PET-OMat-S (machine-learned potential) run on orthorhombic Cd4AgCu7 (Amm2, orthorhombic) (remark: doubtful: the cell and its end members may not have kept one structure) finished: mixing enthalpy with respect to P63/mmc Cu2Cd and P63/mmc Ag2Cd = 16.13 meV atom⁻¹